Q: What does r2SCAN+rVV10 give for C8H12N2O6 in #14?
A: The principal component of the electric field gradient at the nitrogen site is -6.98 ×10²¹ V/m², the electric field gradient asymmetry η at the nitrogen nucleus is 0.50, the size of the N NMR quadrupolar coupling C_Q is 3.45 MHz and the highest NQR transition frequency for N is 3.02 MHz.

Task: estimate the DFT-r2SCAN result for La12AlGe5 in Immm.
Answer: principal component of the electric field gradient at the aluminum site -1.66 ×10²¹ V/m², electric field gradient asymmetry η at the aluminum nucleus 0.85, size of the Al NMR quadrupolar coupling C_Q 5.89 MHz and highest NQR transition frequency for Al 1.60 MHz

Q: What does r2SCAN+rVV10 give for ZnV2Te4 in I41/amd?
A: The principal component of the electric field gradient at the zinc site is -1.15 ×10²¹ V/m², the electric field gradient asymmetry η at the zinc nucleus is 0.00, the size of the Zn NMR quadrupolar coupling C_Q is 3.38 MHz, the highest NQR transition frequency for Zn is 1.02 MHz, the principal component of the electric field gradient at the vanadium site is -5.02 ×10²¹ V/m² and the electric field gradient asymmetry η at the vanadium nucleus is 0.81.

Task: estimate the DFT-r2SCAN result for La3Rh7B2 in I4/mmm.
Answer: principal component of the electric field gradient at the boron site -0.17 ×10²¹ V/m², electric field gradient asymmetry η at the boron nucleus 0.00, size of the B NMR quadrupolar coupling C_Q 0.172 MHz and highest NQR transition frequency for B 0.086 MHz